Calculated properties

CuY3SiSe7 in No. 173, As at the Se position by the study of a defect (r2SCAN, along one configuration coordinate) -> Huang–Rhys parameter S of the defect center 16.5
NiTe3 in C2/m by r2SCAN+rVV10 -> G 15 GPa, elastic modulus (E) 39 GPa
CuIn5Al4F30 in P-1 by HSE06 -> theoretical energy band gap 4.2 eV
Al59Mo10Ti11 in No. 12 by r²SCAN -> heat of formation -0.4 eV/atom
HfAcPS2 (100) surface in No. 62 by r2SCAN+rVV10 -> valence band maximum below the vacuum level 5.5 eV
BaYAgTe3 in Cmcm by r2SCAN+rVV10 -> net magnetic moment μ 0.0 μB per atom
CoMoB in No. 62 by HSE06 -> theoretical energy band gap 0.0 eV
In2Ge2O7 in No. 12, no spin by r²SCAN -> heat of formation -1.8 eV/atom